Computed values

When HfSi5C6 in P3m1 is calculated with HSE06@PBE, the calculated E_gap is 1.96 eV.